Computed values

According to DFT (PBEsol), B3NP2 (Imm2) (remark: doubtful) has an average high-frequency dielectric constant of 8.666, an average κ_L at 300 K of 119.9 W/(m K), a mean κ_lat of the monoisotopic crystal at T = 300 K of 126.1 W/(m K) and a static refractive index n(0) averaged over directions of 2.944.
At the DFT (PBEsol) level, ZrNiGe half-Heusler (remark: doubtful) shows an average high-frequency dielectric constant of 20.54 and a static refractive index n(0) averaged over directions of 4.532.